Task: estimate the r2SCAN+rVV10 result for CsTl3Bi2 (C2/m, No. 12).
Answer: shear modulus 7 GPa and Young's modulus 20 GPa

Task: estimate the DFT (r2SCAN) result for SrY4O6 (Cmcm).
Answer: shear modulus 67 GPa and Young's modulus 172 GPa